{"compound": "indium(II) telluride", "system": "2D slab", "method": "HSE06 hybrid DFT", "ionisation energy [eV]": 5.86}
{"compound": "SbInSe₂Te", "system": "2D slab, +1% biaxial strain in its plane", "method": "revPBE+D3(BJ)", "remark": "doubtful", "ionisation energy [eV]": 4.99}